Relaxed structures from a DFT study of a regular Si-O bond near the interface of amorphous La2O3 on amorphous SiO2

They can include metastable forms and reference structures, such as a clean host or a free molecule. Learned potentials proposed many of the starting structures, and made any amorphous part.

A reaction's end (FHLa36O124Si35), relaxed in r2SCAN:
197
Lattice="11 0 0 0 11 0 0 0 26.0342" pbc="T T T"
O 4.557 5.748 0.004
Si 1.357 3.897 0.06
La 4.907 10.429 0.1
O 5.709 8.077 0.287
O 0.94 8.2 0.377
La 1.349 0.878 0.484
O 7.416 10.827 0.596
O 9.979 0.436 0.811
La 8.726 2.982 0.766
O 2.728 3.347 0.813
O 0.116 3.317 0.925
La 10.327 6.427 0.893
O 3.02 10.459 1.119
La 2.82 7.011 1.381
O 6.081 3.249 1.518
O 8.785 4.966 2.176
La 7.269 8.968 2.48
O 5.386 10.536 2.462
O 0.923 6.079 2.575
O 9.528 8.264 2.552
La 6.455 5.315 2.746
O 8.604 2.037 2.845
O 1.322 0.962 2.933
O 4.101 5.699 2.926
La 10.076 0.036 3.28
La 2.702 3.793 3.312
La 6.35 1.537 3.396
O 2.758 8.276 3.383
La 3.12 10.596 3.513
O 6.41 7.473 4.022
O 4.061 2.186 4.115
La 9.61 3.894 4.223
La 0.22 7.562 4.186
O 7.968 10.228 4.382
O 6.948 4.07 4.52
O 0.428 9.843 4.836
O 0.982 3.648 4.867
O 10.127 1.622 5.025
La 4.042 7.111 4.953
O 3.575 4.891 5.599
O 10.005 5.798 5.625
O 6.393 1.453 5.715
La 1.248 1.483 5.793
O 1.825 7.316 6.038
La 7.453 8.508 6.077
O 3.018 10.697 6.066
La 5.332 3.453 6.156
La 8.49 0.974 6.468
La 1.442 5.107 6.744
O 5.303 8.146 6.859
La 1.327 9.369 7.056
O 8.808 3.105 7.536
O 7.389 10.274 7.641
O 10.651 0.112 7.694
O 1.516 2.776 7.724
La 8.83 5.602 7.764
O 8.944 7.926 7.808
La 4.874 10.468 7.757
O 6.293 4.937 8.068
O 5.035 1.983 8.27
O 10.944 5.242 8.617
O 2.873 9.537 8.668
O 2.914 5.414 8.846
La 4.849 6.802 9.053
La 10.609 2.824 9.201
La 7.05 2.935 9.198
La 9.333 9.82 9.173
La 3.211 2.96 9.35
O 5.286 9.085 9.806
O 8.938 1.32 9.985
O 8.635 4.476 10.118
La 1.207 6.063 10.444
O 0.228 8.641 10.581
O 2.638 1.134 10.816
O 1.235 3.682 10.765
La 2.757 9.696 10.906
O 6.16 6.556 11.153
O 3.204 7.194 11.221
O 8.521 9.838 11.437
O 6.598 2.374 11.482
O 4.23 3.747 11.48
La 6.387 8.836 11.732
La 8.075 5.352 12.091
La 8.579 1.178 12.195
Si 5.456 3.11 12.359
O 4.716 10.348 12.485
La 2.127 2.455 12.553
O 10.538 6.303 12.655
La 10.279 8.817 12.695
La 4.358 6.015 12.857
O 0.042 1.539 13.049
O 6.101 4.369 13.133
O 1.524 9.796 13.119
O 4.745 1.93 13.251
O 8.837 3.381 13.27
O 1.648 5.074 13.356
O 8.192 7.635 13.388
Si 4.745 0.372 13.704
H 2.364 4.658 13.993
Si 0.288 5.751 13.964
O 5.699 7.636 13.966
O 9.512 10.774 14.044
F 3.47 3.993 14.267
O 3.332 0.274 14.512
Si 10.604 0.876 14.476
O 6.106 0.177 14.596
Si 7.162 7.695 14.644
Si 2.03 10.289 14.556
Si 9.321 3.519 14.791
O 10.44 4.724 14.875
O 0.782 6.998 14.94
O 0.872 0.203 15.266
O 9.959 2.125 15.341
O 3.35 6.426 15.409
O 2.45 8.984 15.43
O 7.38 9.059 15.511
O 8.059 3.929 15.734
O 7.489 6.487 15.683
Si 2.101 7.46 15.778
Si 6.697 10.447 15.93
O 5.521 4.838 16.14
Si 7.128 5.085 16.377
Si 4.097 5.461 16.555
O 7.775 0.382 16.697
O 5.435 10.2 16.917
O 2.985 4.383 17.014
O 1.965 7.397 17.393
O 0.899 2.914 17.779
O 4.381 6.478 17.795
O 7.471 5.114 17.976
Si 8.235 1.125 18.05
O 9.84 1.335 18.132
O 7.482 2.546 18.229
Si 2.313 3.554 18.219
Si 3.245 7.464 18.412
Si 5.136 9.876 18.467
O 3.365 2.393 18.61
O 3.833 8.944 18.563
Si 10.68 2.557 18.788
O 9.665 3.822 18.938
Si 8.04 3.913 18.904
O 6.454 9.138 19.107
O 4.803 0.251 19.259
O 7.833 0.302 19.368
O 1.921 4.503 19.484
Si 3.729 1.332 19.773
O 2.804 6.937 19.849
Si 7.56 9.882 20.041
O 0.292 2.171 20.248
O 2.389 0.566 20.258
O 9.001 9.163 20.274
O 7.516 4.051 20.428
Si 2.494 5.538 20.581
O 4.369 2.198 20.991
Si 1.057 1.004 21.086
O 3.867 4.867 21.11
O 0.3 8.186 21.247
O 0.019 10.778 21.153
Si 10.226 9.391 21.34
O 6.803 10.132 21.439
O 1.489 5.93 21.8
Si 4.366 3.546 21.879
Si 7.408 3.799 22.013
Si 1.319 7.483 22.3
O 2.842 8.102 22.281
O 5.839 3.828 22.45
O 1.59 1.52 22.528
O 7.995 2.346 22.474
O 8.125 4.991 22.814
O 9.529 9.423 22.788
Si 6.286 10.087 22.934
O 4.734 9.689 23.141
O 3.427 3.343 23.183
Si 3.857 8.363 23.494
O 6.365 0.55 23.619
Si 2.416 2.175 23.768
O 4.899 7.183 23.84
O 0.805 7.774 23.802
O 7.155 9.025 23.787
Si 7.566 1.638 23.883
O 8.983 7.122 24.012
Si 8.741 8.698 23.971
Si 8.312 5.66 24.274
O 8.806 0.826 24.558
O 1.318 2.958 24.694
O 3.354 1.327 24.776
O 0.965 10.344 24.772
O 7.023 2.713 24.924
O 3.034 8.654 24.875
O 6.876 5.941 25.013
Si 1.328 8.828 24.99
O 9.233 4.877 25.293
Si 5.53 6.812 25.319
O 9.182 9.292 25.407
La 4.871 3.473 25.672
O 1.379 5.471 25.895
Si 8.846 10.828 25.888

A reaction's end (FHLa36O124Si35), relaxed in r2SCAN:
197
Lattice="11 0 0 0 11 0 0 0 26.0342" pbc="T T T"
Si 1.361 3.841 0.111
La 4.901 10.402 0.058
O 0.951 8.122 0.24
O 5.681 8.035 0.271
La 1.332 0.79 0.451
O 7.418 10.758 0.557
O 9.972 0.388 0.829
La 8.707 2.925 0.793
O 2.742 3.315 0.858
La 10.32 6.405 0.888
O 0.12 3.231 0.953
O 3.007 10.352 1.07
La 2.801 7.021 1.37
O 6.114 3.254 1.547
O 8.785 4.955 2.194
O 5.378 10.557 2.429
La 7.252 8.966 2.474
O 0.898 6.086 2.589
O 9.527 8.297 2.574
La 6.479 5.291 2.813
O 1.297 0.882 2.888
O 8.595 2.009 2.876
O 4.115 5.72 2.909
La 10.06 0.028 3.309
La 2.719 3.816 3.33
O 2.701 8.274 3.395
La 6.347 1.505 3.464
La 3.112 10.599 3.485
O 6.405 7.476 4.045
O 4.091 2.227 4.104
La 9.655 3.892 4.204
La 0.208 7.569 4.211
O 7.89 10.275 4.352
O 6.99 4.016 4.577
O 1.006 3.623 4.903
La 4.02 7.143 4.947
O 0.348 9.834 4.923
O 10.118 1.641 5.055
O 3.57 4.921 5.588
O 10.028 5.788 5.616
O 6.267 1.382 5.827
La 1.208 1.504 5.89
O 3.007 10.715 5.952
O 1.825 7.355 6.107
La 7.405 8.581 6.086
La 5.311 3.485 6.186
La 8.464 1.047 6.511
La 1.43 5.122 6.769
O 5.236 8.225 6.846
La 1.331 9.43 7.071
O 8.739 3.135 7.592
La 4.865 10.655 7.642
O 10.573 0.127 7.697
La 8.792 5.628 7.724
O 7.379 10.33 7.657
O 1.429 2.816 7.815
O 8.864 7.949 7.811
O 6.277 5.007 8.041
O 4.948 2.096 8.299
O 10.897 5.31 8.603
O 2.786 10.13 8.656
O 2.922 5.449 8.822
La 4.84 6.88 8.989
La 9.302 9.847 9.178
La 10.511 2.931 9.337
La 6.973 3.015 9.256
La 3.125 3.019 9.44
O 5.186 9.221 9.776
O 8.762 1.395 10.031
O 8.598 4.511 10.133
La 1.171 6.241 10.378
O 0.179 8.697 10.511
O 1.147 3.862 10.795
La 2.846 9.927 10.871
O 2.542 1.344 11.018
O 3.197 7.399 11.035
O 6.154 6.655 11.06
O 6.396 2.455 11.549
O 8.5 9.868 11.477
O 4.054 3.866 11.653
La 6.361 8.932 11.658
La 8.028 5.439 12.099
La 8.375 1.202 12.22
O 4.869 10.655 12.383
Si 5.325 3.238 12.475
O 10.631 6.343 12.477
La 1.93 2.746 12.636
O 10.739 1.751 12.725
La 4.293 6.232 12.726
La 10.313 8.85 12.684
O 6.016 4.527 13.148
O 1.622 9.842 13.099
O 8.66 3.485 13.298
O 1.919 5.302 13.344
O 4.616 2.115 13.495
O 8.278 7.57 13.492
Si 4.811 0.495 13.737
Si 0.458 5.828 13.765
O 5.746 7.778 13.862
O 9.733 10.787 14.032
Si 10.632 1.089 14.218
Si 2.022 10.523 14.49
O 6.23 0.314 14.559
O 10.699 4.646 14.567
O 3.566 10.991 14.648
O 1.182 0.906 14.725
Si 9.419 3.634 14.697
H 2.924 5.069 14.709
F 3.107 7.67 14.744
Si 7.153 7.74 14.654
O 0.605 7.15 14.793
O 3.879 5.073 14.948
O 9.966 2.198 15.213
O 7.409 9.133 15.476
Si 1.778 7.902 15.618
O 1.601 9.492 15.694
O 8.451 4.218 15.838
O 7.24 6.559 15.786
Si 6.776 10.544 15.899
O 5.882 4.376 16.452
Si 4.383 4.936 16.483
Si 7.327 5.131 16.52
O 7.876 0.466 16.644
O 5.539 10.338 16.927
O 3.24 4.02 17.137
O 2.043 7.318 17.092
O 4.445 6.339 17.291
O 0.966 2.764 17.752
Si 8.287 1.143 18.045
O 7.753 5.222 18.098
Si 3.369 7.274 18.052
O 9.894 1.261 18.183
O 7.622 2.608 18.235
Si 2.405 3.265 18.272
O 3.994 8.731 18.265
Si 5.225 9.755 18.398
O 3.325 2.01 18.67
Si 10.781 2.454 18.817
O 9.833 3.757 19.032
Si 8.22 3.935 18.966
O 6.562 9.029 19.01
O 7.779 0.282 19.307
O 4.8 10.958 19.398
O 2.026 4.255 19.5
O 2.984 6.683 19.491
Si 3.748 1.064 19.899
Si 7.621 9.827 19.959
O 0.442 2.042 20.242
O 9.093 9.169 20.165
Si 2.633 5.42 20.43
O 2.438 0.307 20.466
O 7.646 4.045 20.469
O 4.39 2.055 21.021
O 3.984 4.768 21.043
O 0.406 8.181 21.106
Si 1.1 0.895 21.182
Si 10.266 9.316 21.297
O 10.979 10.754 21.287
O 6.893 9.995 21.384
O 1.614 5.925 21.59
Si 4.416 3.444 21.857
Si 7.47 3.772 22.038
Si 1.43 7.455 22.14
O 2.961 8.052 22.136
O 5.893 3.711 22.419
O 8.105 2.349 22.514
O 1.605 1.492 22.594
O 9.536 9.176 22.717
O 8.102 4.995 22.863
Si 6.355 10.033 22.872
O 4.794 9.661 23.058
O 3.463 3.31 23.163
Si 3.924 8.328 23.395
O 6.439 0.513 23.51
O 0.898 7.715 23.643
Si 2.462 2.161 23.796
O 4.965 7.158 23.786
O 7.186 8.992 23.789
Si 7.605 1.601 23.877
Si 8.757 8.62 23.985
O 8.967 7.051 24.188
Si 8.275 5.589 24.353
O 8.841 0.794 24.561
O 1.365 2.932 24.727
O 0.981 10.284 24.688
O 3.407 1.311 24.8
O 3.069 8.627 24.753
O 7.004 2.628 24.937
Si 1.363 8.766 24.866
O 6.823 5.837 25.078
O 9.206 4.782 25.34
Si 5.493 6.773 25.302
O 9.24 9.275 25.375
La 4.884 3.465 25.718
O 1.347 5.416 25.948
Si 8.86 10.784 25.879
O 4.45 5.743 25.966

A reaction's end (FHLa36O124Si35), relaxed in r2SCAN:
197
Lattice="11 0 0 0 11 0 0 0 26.0342" pbc="T T T"
Si 1.352 3.894 0.058
La 4.903 10.445 0.063
O 5.713 8.091 0.269
O 0.934 8.202 0.346
La 1.337 0.869 0.472
O 7.41 10.824 0.571
O 9.971 0.433 0.802
La 8.713 2.985 0.755
O 2.726 3.351 0.812
O 0.111 3.305 0.918
La 10.317 6.441 0.88
O 3.017 10.451 1.09
La 2.805 7.029 1.372
O 6.076 3.266 1.519
O 8.772 4.981 2.161
O 5.384 10.556 2.435
La 7.249 8.979 2.463
O 0.899 6.096 2.568
O 9.519 8.298 2.558
O 8.592 2.039 2.833
La 6.451 5.319 2.76
O 1.296 0.928 2.927
O 4.096 5.728 2.916
La 10.049 0.036 3.273
La 2.716 3.818 3.299
La 6.341 1.544 3.407
O 2.717 8.288 3.382
La 3.137 10.608 3.481
O 6.395 7.485 4.021
O 4.04 2.185 4.087
La 9.629 3.906 4.189
La 0.202 7.572 4.194
O 7.922 10.261 4.362
O 6.946 4.045 4.525
O 0.99 3.656 4.845
O 0.333 9.847 4.895
O 10.111 1.649 5.021
La 4.017 7.138 4.951
O 3.577 4.911 5.588
O 10.004 5.788 5.611
O 6.315 1.419 5.744
La 1.244 1.496 5.752
O 3.005 10.684 5.986
O 1.809 7.344 6.07
La 7.425 8.526 6.069
La 5.329 3.471 6.177
La 8.458 0.985 6.45
La 1.435 5.111 6.738
O 5.269 8.168 6.852
La 1.3 9.416 7.056
O 8.739 3.087 7.563
O 7.377 10.289 7.641
O 10.595 0.172 7.735
O 1.519 2.768 7.696
La 4.857 10.54 7.688
La 8.805 5.595 7.759
O 8.895 7.92 7.794
O 6.265 4.942 8.051
O 5.02 2.005 8.289
O 10.916 5.211 8.585
O 2.805 9.854 8.657
O 2.904 5.405 8.835
La 4.84 6.798 9.03
La 10.581 2.766 9.153
La 9.305 9.812 9.172
La 7.021 2.95 9.254
La 3.178 2.959 9.362
O 5.193 9.127 9.796
O 8.876 1.347 10.04
O 8.571 4.531 10.116
La 1.162 6.066 10.419
O 0.137 8.571 10.528
O 1.155 3.663 10.714
O 2.631 1.208 10.877
La 2.837 9.796 10.882
O 6.13 6.577 11.105
O 3.184 7.266 11.137
O 8.508 9.826 11.436
O 4.172 3.814 11.521
O 6.541 2.431 11.574
La 6.371 8.858 11.687
La 8.037 5.36 12.106
La 8.526 1.15 12.237
Si 5.393 3.192 12.413
O 4.831 10.544 12.425
La 2.013 2.559 12.555
O 10.657 6.234 12.622
La 10.294 8.755 12.668
La 4.245 6.101 12.789
O 0.009 1.471 13.013
O 1.558 9.736 13.078
O 8.876 3.399 13.246
O 6.006 4.46 13.199
O 1.922 5.001 13.236
O 4.626 2.094 13.384
O 8.192 7.594 13.367
Si 4.752 0.488 13.706
Si 0.565 5.637 13.823
O 5.68 7.706 13.883
O 9.509 10.708 14.042
O 3.349 0.237 14.489
Si 10.608 0.807 14.451
Si 2.064 10.232 14.514
O 6.12 0.328 14.602
Si 7.129 7.733 14.596
Si 9.434 3.513 14.74
O 10.689 4.604 14.778
O 0.97 6.888 14.846
O 0.891 0.135 15.223
O 9.973 2.08 15.302
O 3.514 6.369 15.412
O 2.531 8.927 15.372
O 7.354 9.131 15.404
O 8.243 4.069 15.706
O 7.402 6.566 15.695
Si 2.228 7.393 15.734
Si 6.71 10.514 15.892
O 5.617 4.756 16.183
H 10.566 5.439 16.33
Si 7.217 5.128 16.381
Si 4.215 5.427 16.599
O 7.813 0.393 16.689
O 5.452 10.249 16.88
O 3.079 4.327 16.961
F 10.391 5.92 17.115
O 2.078 7.35 17.345
O 0.919 2.945 17.742
O 4.465 6.424 17.851
Si 8.276 1.149 18.036
O 7.547 5.146 17.979
O 9.884 1.342 18.12
O 7.537 2.581 18.18
Si 2.349 3.552 18.183
Si 3.317 7.446 18.401
Si 5.179 9.894 18.426
O 3.901 8.928 18.517
O 3.358 2.363 18.602
Si 10.726 2.562 18.779
Si 8.089 3.932 18.903
O 9.704 3.803 18.999
O 6.511 9.17 19.045
O 4.833 0.251 19.244
O 7.858 0.349 19.367
O 1.979 4.534 19.423
Si 3.751 1.318 19.769
O 2.846 6.959 19.841
Si 7.59 9.912 20.01
O 0.381 2.166 20.216
O 9.029 9.194 20.245
O 2.436 0.524 20.277
O 7.519 4.052 20.413
Si 2.52 5.551 20.551
O 4.383 2.202 20.978
Si 1.1 0.993 21.081
O 3.878 4.869 21.103
O 0.319 8.198 21.219
O 0.036 10.791 21.154
Si 10.245 9.401 21.321
O 6.808 10.12 21.404
O 1.499 5.935 21.76
Si 4.377 3.548 21.87
Si 7.416 3.808 21.998
Si 1.331 7.486 22.269
O 2.854 8.103 22.259
O 5.85 3.831 22.44
O 1.616 1.518 22.525
O 8.008 2.359 22.467
O 8.127 5.002 22.802
O 9.54 9.413 22.765
Si 6.297 10.085 22.901
O 4.744 9.691 23.119
O 3.443 3.344 23.179
Si 3.865 8.365 23.473
O 6.377 0.55 23.583
Si 2.431 2.178 23.766
O 4.905 7.187 23.826
O 0.815 7.772 23.771
O 7.165 9.025 23.758
Si 7.568 1.642 23.867
O 8.988 7.122 24.015
Si 8.749 8.699 23.951
Si 8.31 5.662 24.266
O 8.809 0.833 24.545
O 1.328 2.958 24.689
O 0.966 10.346 24.747
O 3.369 1.331 24.776
O 7.011 2.703 24.916
O 3.038 8.66 24.85
O 6.872 5.94 25.005
Si 1.331 8.83 24.96
O 9.228 4.875 25.285
Si 5.529 6.821 25.309
O 9.186 9.297 25.386
La 4.87 3.489 25.671
O 1.367 5.469 25.898
Si 8.843 10.829 25.871
O 4.548 5.766 26.03

A reaction's end (FHLa36O124Si35), relaxed in r2SCAN:
197
Lattice="11 0 0 0 11 0 0 0 26.0342" pbc="T T T"
Si 1.376 3.918 0.046
O 4.638 5.772 0.049
La 4.926 10.462 0.089
O 5.759 8.118 0.288
O 0.973 8.218 0.375
La 1.361 0.903 0.469
O 7.437 10.844 0.597
La 8.744 3.004 0.748
O 10.002 0.45 0.814
O 2.746 3.368 0.801
O 0.137 3.337 0.914
La 10.342 6.452 0.875
O 3.044 10.515 1.122
La 2.836 7.011 1.384
O 6.082 3.245 1.507
O 8.781 4.981 2.158
O 9.533 8.286 2.537
La 7.262 8.97 2.466
O 5.399 10.544 2.459
O 0.923 6.098 2.568
La 6.44 5.313 2.725
O 8.611 2.047 2.828
O 1.318 0.97 2.939
O 4.088 5.686 2.935
La 10.073 0.04 3.274
La 2.682 3.772 3.304
La 6.356 1.545 3.381
O 2.781 8.291 3.38
La 3.129 10.621 3.508
O 6.4 7.465 4.009
O 4.05 2.16 4.088
La 9.588 3.89 4.202
La 0.199 7.571 4.173
O 7.966 10.224 4.381
O 6.929 4.054 4.506
O 0.414 9.844 4.849
O 0.949 3.63 4.851
La 4.022 7.09 4.948
O 10.093 1.616 5.035
O 3.529 4.861 5.585
O 9.967 5.792 5.612
O 6.355 1.43 5.713
La 1.21 1.469 5.813
O 1.79 7.306 6.017
La 5.301 3.438 6.146
La 7.447 8.492 6.057
O 2.985 10.712 6.125
La 8.452 0.962 6.467
La 1.377 5.093 6.703
O 5.301 8.137 6.846
La 1.31 9.344 7.066
O 8.739 3.078 7.559
O 7.353 10.253 7.628
O 10.624 0.109 7.729
O 1.465 2.784 7.734
La 8.744 5.564 7.746
La 4.861 10.46 7.744
O 8.904 7.894 7.823
O 6.216 4.912 8.06
O 4.969 1.971 8.26
O 10.86 5.189 8.575
O 2.919 9.247 8.632
O 2.872 5.435 8.803
La 4.773 6.863 9.022
La 10.542 2.789 9.219
La 6.974 2.905 9.223
La 9.29 9.794 9.175
La 3.171 3.026 9.325
O 5.287 9.123 9.835
O 8.803 1.305 10.004
O 8.53 4.466 10.118
La 1.117 6.122 10.32
O 2.537 1.093 10.647
O 0.232 8.599 10.55
O 1.177 3.681 10.757
La 2.79 9.679 10.862
O 6.07 6.548 11.172
O 3.149 7.203 11.236
O 8.524 9.764 11.438
O 6.368 2.353 11.508
O 3.988 3.726 11.63
La 6.389 8.82 11.748
La 7.989 5.304 12.099
La 8.394 1.083 12.209
La 1.956 2.292 12.428
Si 5.273 3.099 12.431
O 10.64 6.04 12.373
O 4.771 10.452 12.453
La 10.362 8.758 12.7
O 10.81 1.56 12.88
La 4.277 6.1 12.869
O 1.568 9.954 13.01
O 8.568 3.275 13.245
O 5.912 4.377 13.179
O 4.552 1.965 13.417
O 8.269 7.56 13.384
Si 4.737 0.361 13.766
O 1.591 4.692 13.755
Si 0.202 5.672 13.835
O 5.76 7.62 13.95
O 9.529 10.721 14.04
Si 10.552 0.915 14.372
O 0.728 7.112 14.418
Si 1.992 10.247 14.543
O 6.169 0.233 14.575
Si 7.227 7.685 14.634
O 3.441 0.003 14.663
Si 9.144 3.509 14.723
H 1.896 4.597 14.674
O 10.108 4.833 14.673
O 0.938 0.408 15.076
O 9.916 2.172 15.242
O 3.243 6.446 15.391
O 2.022 8.894 15.393
O 7.423 9.087 15.443
O 7.926 3.894 15.727
O 7.544 6.513 15.712
Si 1.774 7.287 15.828
Si 6.755 10.471 15.907
O 5.488 4.983 16.084
Si 7.096 5.121 16.378
F 0.967 5.912 16.356
Si 4.076 5.604 16.558
O 7.84 0.384 16.693
O 5.499 10.222 16.898
O 3.102 4.374 16.961
O 2.01 7.679 17.444
O 0.944 3 17.735
O 4.376 6.605 17.784
Si 8.309 1.152 18.033
O 7.445 5.115 17.974
O 9.909 1.396 18.062
O 7.523 2.552 18.218
Si 2.364 3.625 18.183
Si 3.26 7.62 18.421
Si 5.223 9.96 18.467
O 3.386 2.449 18.612
Si 10.733 2.617 18.741
O 3.926 9.057 18.664
Si 8.059 3.927 18.893
O 9.687 3.857 18.921
O 6.55 9.221 19.084
O 4.912 0.365 19.223
O 7.971 0.35 19.383
O 1.989 4.604 19.424
Si 3.79 1.39 19.757
O 2.877 7.03 19.863
Si 7.642 9.938 20.045
O 2.466 0.595 20.248
O 0.365 2.21 20.19
O 9.059 9.186 20.299
O 7.543 4.061 20.421
Si 2.556 5.616 20.545
Si 1.119 1.046 21.046
O 4.41 2.252 20.989
O 3.913 4.918 21.092
O 0.074 10.826 21.129
O 0.366 8.233 21.251
Si 10.294 9.436 21.344
O 6.853 10.195 21.43
O 1.543 5.967 21.776
Si 4.398 3.603 21.871
Si 7.436 3.828 22.007
Si 1.375 7.511 22.294
O 2.895 8.133 22.294
O 1.628 1.572 22.496
O 8.018 2.375 22.477
O 5.871 3.874 22.456
O 8.163 5.022 22.8
O 9.609 9.471 22.8
Si 6.338 10.11 22.924
O 3.455 3.397 23.176
O 4.791 9.702 23.152
Si 3.905 8.383 23.506
O 6.404 0.564 23.633
Si 2.443 2.219 23.744
O 7.216 9.033 23.749
O 0.861 7.787 23.801
Si 7.594 1.665 23.884
O 4.931 7.193 23.863
O 9.052 7.147 23.998
Si 8.802 8.725 23.956
Si 8.363 5.691 24.257
O 8.834 0.862 24.571
O 1.339 2.988 24.677
O 3.379 1.367 24.753
O 1.001 10.36 24.771
O 7.042 2.74 24.922
O 3.081 8.685 24.888
O 6.94 5.991 25.012
Si 1.37 8.846 24.989
O 9.277 4.895 25.274
Si 5.586 6.841 25.334
O 9.208 9.315 25.404
La 4.885 3.491 25.651
O 1.405 5.494 25.891
Si 8.867 10.847 25.89

A reaction's end (FHLa36O124Si35), relaxed in r2SCAN:
197
Lattice="11 0 0 0 11 0 0 0 26.0342" pbc="T T T"
La 4.893 10.46 0.027
Si 1.332 3.9 0.055
O 5.695 8.107 0.259
O 0.903 8.215 0.303
La 1.307 0.857 0.443
O 7.388 10.828 0.548
O 9.946 0.453 0.797
La 8.693 2.996 0.767
O 2.705 3.356 0.808
O 0.093 3.276 0.894
La 10.292 6.476 0.92
O 2.998 10.427 1.034
La 2.773 7.061 1.353
O 6.016 3.282 1.541
O 8.74 4.985 2.165
O 5.36 10.57 2.397
La 7.21 9.002 2.466
O 0.85 6.112 2.592
O 9.515 8.352 2.603
O 8.533 2.019 2.828
La 6.42 5.34 2.785
O 1.211 0.832 2.876
O 4.078 5.793 2.872
La 9.996 0.008 3.256
La 2.723 3.878 3.274
La 6.273 1.575 3.406
O 2.608 8.295 3.366
La 3.13 10.6 3.421
O 6.357 7.502 4.005
O 3.882 2.119 4.074
La 9.628 3.913 4.171
La 0.19 7.582 4.259
O 7.86 10.271 4.359
O 6.868 3.999 4.508
O 0.984 3.642 4.778
La 3.962 7.22 4.949
O 10.093 1.663 4.99
O 0.259 9.876 5.027
O 3.578 4.955 5.504
La 1.244 1.474 5.615
O 9.957 5.793 5.556
O 6.184 1.389 5.733
O 3.106 10.388 5.852
La 7.396 8.473 6.071
La 5.279 3.506 6.215
O 1.791 7.375 6.191
La 8.367 0.986 6.364
La 1.48 5.027 6.734
O 5.244 8.097 6.837
La 1.336 9.519 7.079
O 8.653 3.054 7.537
O 1.493 2.653 7.556
O 7.352 10.272 7.58
La 4.852 10.584 7.573
O 10.5 0.309 7.746
La 8.796 5.573 7.744
O 8.875 7.902 7.793
O 6.262 4.97 7.945
O 5.058 2.018 8.272
O 10.895 5.014 8.51
O 2.695 10.75 8.593
O 2.923 5.062 8.686
La 4.715 6.634 8.911
La 10.514 2.549 8.991
La 9.282 9.844 9.111
La 3.056 2.447 9.339
La 6.97 3.014 9.276
O 4.918 9.164 9.64
O 8.695 1.381 10.05
O 8.471 4.707 10.07
La 1.158 5.673 10.353
O 0.221 8.921 10.354
O 1.13 3.353 10.63
O 2.968 7.063 10.674
La 2.611 9.7 10.696
O 5.956 6.63 11.066
O 2.796 1.036 11.213
O 8.49 9.798 11.345
La 6.266 8.952 11.438
O 4.037 3.839 11.484
O 6.572 2.845 11.621
La 7.908 5.333 12.095
La 8.318 1.123 12.248
Si 5.289 3.405 12.428
O 5.897 0.088 12.452
F 4.105 8.733 12.501
La 10.276 8.796 12.523
La 2.004 2.528 12.623
La 4.067 6.28 12.572
O 10.562 6.299 12.579
O 10.899 1.505 12.827
O 1.852 5.108 13.018
O 1.511 9.646 12.95
O 5.768 4.722 13.233
O 8.76 3.393 13.271
O 8.062 7.638 13.312
O 4.669 2.261 13.457
Si 5.062 0.687 13.675
Si 0.515 5.678 13.732
O 9.659 10.632 14.032
O 3.639 0.004 14.075
O 5.683 7.702 14.248
Si 10.691 0.83 14.289
Si 2.215 10.224 14.261
O 10.763 4.53 14.615
Si 9.477 3.509 14.695
Si 7.281 7.83 14.69
H 5.049 8.252 14.722
O 0.962 6.886 14.805
O 1.175 0.353 14.891
O 6.146 0.643 14.91
O 10.037 2.056 15.214
O 2.576 8.951 15.242
O 3.518 6.403 15.352
O 7.411 9.292 15.363
O 8.361 4.135 15.735
Si 2.226 7.429 15.654
O 7.645 6.687 15.781
Si 6.757 10.623 15.996
O 5.746 4.918 16.17
Si 7.354 5.216 16.395
Si 4.287 5.499 16.531
O 7.885 0.37 16.864
O 3.204 4.349 16.919
O 5.485 10.18 16.9
O 2.084 7.442 17.274
O 1.014 2.949 17.701
O 4.479 6.523 17.776
O 7.668 5.222 17.997
Si 2.445 3.573 18.125
Si 8.353 1.199 18.152
O 9.96 1.385 18.178
O 7.631 2.644 18.226
Si 3.314 7.505 18.351
Si 5.212 9.909 18.461
O 3.443 2.387 18.57
O 3.913 8.973 18.562
Si 10.827 2.62 18.766
O 9.828 3.893 18.94
Si 8.204 4 18.915
O 6.572 9.228 19.061
O 4.887 0.285 19.249
O 2.034 4.56 19.35
O 7.918 0.441 19.503
Si 3.793 1.351 19.758
O 2.834 6.981 19.775
Si 7.629 9.966 20.052
O 2.47 0.559 20.249
O 0.46 2.24 20.217
O 9.065 9.237 20.249
O 7.66 4.118 20.429
Si 2.534 5.576 20.499
O 4.403 2.241 20.97
Si 1.144 1.036 21.071
O 3.884 4.905 21.079
O 0.36 8.255 21.187
O 0.06 10.85 21.152
Si 10.282 9.45 21.325
O 6.814 10.119 21.427
O 1.492 5.955 21.69
Si 4.4 3.594 21.854
Si 7.462 3.846 22.001
Si 1.351 7.501 22.227
O 2.885 8.092 22.227
O 5.883 3.894 22.38
O 1.666 1.548 22.512
O 8.01 2.383 22.471
O 8.16 5.023 22.834
O 9.566 9.428 22.765
Si 6.299 10.104 22.921
O 4.747 9.703 23.131
O 3.481 3.383 23.172
Si 3.876 8.362 23.457
O 6.364 0.578 23.58
O 0.825 7.768 23.727
Si 2.459 2.22 23.759
O 4.931 7.197 23.804
O 7.181 9.056 23.774
Si 7.557 1.669 23.868
O 8.994 7.145 24.03
Si 8.765 8.722 23.953
Si 8.319 5.687 24.297
O 8.796 0.851 24.538
O 1.342 2.997 24.663
O 0.971 10.347 24.693
O 3.385 1.368 24.772
O 3.03 8.642 24.824
O 6.998 2.73 24.916
Si 1.324 8.829 24.921
O 6.875 5.959 25.025
O 9.232 4.902 25.319
Si 5.523 6.835 25.303
O 9.2 9.322 25.386
La 4.848 3.509 25.682
O 1.336 5.479 25.928
Si 8.825 10.846 25.863
O 4.519 5.786 25.998
